| Formula | Method | Remark | Result |
|---|---|---|---|
| non-crystalline Ge₁₁As₃₀Te₅₉ (at.%) | r²SCAN+rVV10 | a learned potential made the glass | harmonic specific heat at 100 K 0.182 J g⁻¹ K⁻¹; harmonic specific heat at 150 K 0.208 J g⁻¹ K⁻¹; harmonic specific heat at 200 K 0.219 J g⁻¹ K⁻¹; harmonic specific heat at 250 K 0.225 J g⁻¹ K⁻¹; harmonic specific heat at 300 K 0.228 J g⁻¹ K⁻¹; harmonic specific heat at 400 K 0.231 J g⁻¹ K⁻¹ |
| amorphous Si69Mg31 oxide | r²SCAN+rVV10 | a learned potential made the glass | harmonic specific heat at 500 K 1.00 J g⁻¹ K⁻¹; harmonic specific heat at 600 K 1.06 J g⁻¹ K⁻¹ |
| a-Ta₇₄Si₂₆ (at.%) | r²SCAN | a learned potential made the glass | harmonic specific heat at 100 K 0.109 J g⁻¹ K⁻¹; harmonic specific heat at 150 K 0.135 J g⁻¹ K⁻¹; harmonic specific heat at 200 K 0.150 J g⁻¹ K⁻¹; harmonic specific heat at 250 K 0.158 J g⁻¹ K⁻¹; harmonic specific heat at 300 K 0.163 J g⁻¹ K⁻¹; harmonic specific heat at 400 K 0.169 J g⁻¹ K⁻¹ |
| non-crystalline (HfO₂)₀.₇₄₉(Al₂O₃)₀.₁₇(ZrO₂)₀.₀₈₂ | r²SCAN+rVV10 | a learned potential made the glass | harmonic specific heat at 100 K 0.127 J g⁻¹ K⁻¹; harmonic specific heat at 150 K 0.195 J g⁻¹ K⁻¹; harmonic specific heat at 200 K 0.252 J g⁻¹ K⁻¹; harmonic specific heat at 250 K 0.295 J g⁻¹ K⁻¹; harmonic specific heat at 300 K 0.328 J g⁻¹ K⁻¹; harmonic specific heat at 400 K 0.370 J g⁻¹ K⁻¹ |
| amorphous Ge27Te36Se27S10 | r²SCAN+rVV10 | a learned potential made the glass | harmonic specific heat at 500 K 0.271 J g⁻¹ K⁻¹; harmonic specific heat at 600 K 0.273 J g⁻¹ K⁻¹ |
| non-crystalline C₈₆H₁₄ (density 2.292 g/cm³) | r²SCAN+rVV10 | a learned potential made the glass | harmonic specific heat at 500 K 1.36 J g⁻¹ K⁻¹; harmonic specific heat at 600 K 1.55 J g⁻¹ K⁻¹ |
| a-Fe₆₀Ti₁₉Si₇B₁₄ (at.%) | r²SCAN | a learned potential made the glass | harmonic specific heat at 500 K 0.513 J g⁻¹ K⁻¹; harmonic specific heat at 600 K 0.521 J g⁻¹ K⁻¹ |
| non-crystalline SiO₂-TiO₂ (molar ratio 95:5) | r²SCAN+rVV10 | a learned potential made the glass; the cells have voids | harmonic specific heat at 100 K 0.259 J g⁻¹ K⁻¹; harmonic specific heat at 150 K 0.407 J g⁻¹ K⁻¹; harmonic specific heat at 200 K 0.532 J g⁻¹ K⁻¹; harmonic specific heat at 250 K 0.638 J g⁻¹ K⁻¹; harmonic specific heat at 300 K 0.727 J g⁻¹ K⁻¹; harmonic specific heat at 400 K 0.864 J g⁻¹ K⁻¹ |
| amorphous Sn61Zn20Hf19 oxide | r²SCAN+rVV10 | a learned potential made the glass | harmonic specific heat at 100 K 0.153 J g⁻¹ K⁻¹; harmonic specific heat at 150 K 0.227 J g⁻¹ K⁻¹; harmonic specific heat at 200 K 0.285 J g⁻¹ K⁻¹; harmonic specific heat at 250 K 0.328 J g⁻¹ K⁻¹; harmonic specific heat at 300 K 0.359 J g⁻¹ K⁻¹; harmonic specific heat at 400 K 0.399 J g⁻¹ K⁻¹ |
| non-crystalline Si₀.₆₆B₀.₃₄O₀.₅₆₃N₀.₈₄₅ | r²SCAN+rVV10 | a learned potential made the glass | harmonic specific heat at 500 K 1.04 J g⁻¹ K⁻¹; harmonic specific heat at 600 K 1.12 J g⁻¹ K⁻¹ |
| non-crystalline Si₆₈H₃₂ (density 1.842 g/cm³) | r²SCAN+rVV10 | a learned potential made the glass; the alloy has partly unmixed | harmonic specific heat at 100 K 0.327 J g⁻¹ K⁻¹; harmonic specific heat at 150 K 0.508 J g⁻¹ K⁻¹; harmonic specific heat at 200 K 0.658 J g⁻¹ K⁻¹; harmonic specific heat at 250 K 0.771 J g⁻¹ K⁻¹; harmonic specific heat at 300 K 0.854 J g⁻¹ K⁻¹; harmonic specific heat at 400 K 0.963 J g⁻¹ K⁻¹ |
| non-crystalline Si₅₇H₂₆N₁₇ (density 2.243 g/cm³) | r²SCAN+rVV10 | a learned potential made the glass | harmonic specific heat at 100 K 0.278 J g⁻¹ K⁻¹; harmonic specific heat at 150 K 0.449 J g⁻¹ K⁻¹; harmonic specific heat at 200 K 0.596 J g⁻¹ K⁻¹; harmonic specific heat at 250 K 0.714 J g⁻¹ K⁻¹; harmonic specific heat at 300 K 0.809 J g⁻¹ K⁻¹; harmonic specific heat at 400 K 0.943 J g⁻¹ K⁻¹ |